Calculations on a Li–Au defect pair (Li_i–Au_Si) in Si (silicon) (total magnetization (μB): 2 for q = 0, 1 for q = -1) with hybrid DFT (HSE06) (remark: the spin is unsure; the carrier changes its orbital on the way; such barriers missed their lab check, and real ones can be far lower) yield an activation barrier for capture of an electron at charge 0, Marcus model of 0.21 eV and a ΔE_b for h⁺ capture (Marcus), initial charge state -1 of 0.91 eV.

With hybrid DFT (HSE06), we obtain for a vacancy–Mg defect pair (V_N–Mg_B) in h-boron nitride (#194) (at the measured lattice, charge +1, spin 1/2, about Cs symmetry, nucleus: N with 3 B at 1.44 Å, 2.44 Å from the atom with the most spin, mean of 2 alike) a ¹⁴N Fermi contact hyperfine constant of 4.91 MHz, an axial part b of the ¹⁴N hyperfine interaction (A∥ = a_iso + 2b) of 1.62 MHz, a ¹⁴N NQCC of 0.21 MHz, an EFG asymmetry (V_xx − V_yy)/V_zz of 0.62, a local spin population from Voronoi analysis of 0.026 electrons and a s contribution to the site's PAW-sphere spin magnetisation of 0.002 electrons.

Calculations on an O atom (bonded to 3 In and 1 Ga; to 2 In and 1 Ga without the defect; 3.15 Å from the defect) at interstitial H (charge -1; as a hydroxyl; nearest metals Zn at 2.3 Å, In at 2.4 Å, In at 2.5 Å, In at 3.0 Å and In at 3.2 Å) in amorphous indium gallium zinc oxide with an atomic ratio of In:Ga:Zn = 3:1:1 with LAK on r2SCAN geometries (remark: such values missed their lab check; a learned potential made the glass; it may ionize in a larger cell; metals trap two of the electrons, and in HSE06 such forms are almost never as stable as charge +1) yield an electric quadrupole coupling constant C_Q of the O-17 nucleus of 2.64 MHz.

Calculations on Hf-site Sr in ordered Hf0.5Zr0.5O2 (#7) (total magnetization (μB): 0 for q = 0, 1 for q = -1) with DFT (r2SCAN) (remark: one charge is never the lowest (negative U); the host also self-traps holes; such barriers missed their lab check, and real ones can be far lower) yield a classical barrier for hole capture at charge state -1 (configuration-coordinate diagram) of 0.45 eV.

Calculations on rutile GeO2 (P42/mnm) doped with W on 6.25% of the Ge sites (2.2×10²¹ cm⁻³) (periodic charge-neutral dopants, lattice of the undoped crystal from r2SCAN, site point group mmm, no spin-orbit coupling) with LAK on r2SCAN geometries (remark: not checked against measurements; another form is close in energy, and other methods may prefer it) yield a calculated average energy above E_V of the second-lowest majority-spin defect band in the gap of 2.87 eV, a calculated minimum energy of the second-lowest majority-spin defect band within the gap, measured from the valence-band edge of 2.77 eV, a calculated second-lowest majority-spin in-gap impurity band, top above E_VBM of 2.93 eV, an occupation of the second majority-spin in-gap impurity band counted up from the lowest of 100 %, a fraction of the second-lowest majority-spin impurity band in the gap localized on W of 70 % and a 2nd-lowest majority-spin in-gap IB weight on W's neighbors of 19 %.

Calculations on the vapor-phase ligand metathesis of MoO2Br2 with SiCl(CH3)3 giving MoO2BrCl and SiBr(CH3)3 with ωB97X-D3(BJ) yield a d(Mo-Br) for the reacting bond of reactant 1 of 2.38 Å, a Mayer bond order of the first reactant's reacting molybdenum–bromine bond of 1.03, a Mo partial charge in the first reactant (Hirshfeld scheme) of 0.83 e, a bond distance d(Si–Cl) (reactant 2, reacting bond) of 2.08 Å, a Mayer bond index for the Si-Cl bond that reacts in the second reactant of 1.09 and a Hirshfeld charge at the Si center of the second reactant of 0.39 e.

Calculations on the reaction Cu(P(CH3)3)(Cp)* → Cu(Cp)* + P(CH3)3* on Al-terminated θ-CuAl2(001) precovered with 21.9 Cu per nm² (periodic surface cell of 1.83 square nanometres) with harmonic transition-state theory on r2SCAN+rVV10//rev-vdW-DF2 (remark: the same calculation in rev-vdW-DF2 missed its lab check on clean surfaces' barriers; the layer has a lower arrangement that the search missed; the layer is metastable; may be too fast, as any rise to the separated fragments isn't counted) yield a log₁₀ of the surface reaction probability per collision from the gas phase at 300 °C of 0.0.

With HSE06 on r2SCAN geometries, we obtain for an O atom (bonded to 2 In and 1 Ga; to 3 In and 1 Ga without the defect; 3.07 Å from the defect) at an O vacancy with one H 3.7 Å away (charge -1; as H on metal; the missing O was bonded to 2 In and 1 Ga; the metals nearest to the vacant site are In at 2.0 Å, In at 2.0 Å, In at 3.4 Å, In at 3.4 Å and In at 3.5 Å) in amorphous ternary oxide containing indium and gallium in a mole ratio of 3 to 1 (remark: such values missed their lab check; a learned potential made the glass; metals trap two of the electrons, and in HSE06 such forms are almost never as stable as charge +1) an electric quadrupole coupling constant C_Q of the O-17 nucleus of 4.43 MHz.